Calculated properties

Q: What does PBEsol on HSE06 geometries give for the vacancy adjacent to H in an interstitial position (V_Ge–Hᵢ) in diamond-cubic germanium (at the measured lattice, charge 0, spin 1/2, about Cs symmetry, nucleus: Ge with 4 Ge at 2.44 to 2.49 Å, 5.89 Å from the atom with the most spin, mean of 2 alike) (remark: probably depends on the cell's size; sensitive to the k-mesh; rough, as it's sensitive to the k-mesh; the isotropic part lacks core polarization)?
A: The ⁷³Ge isotropic HF parameter a is -6.95 MHz and the b(⁷³Ge) (hyperfine tensor with A∥ = a + 2b) is -1.85 MHz.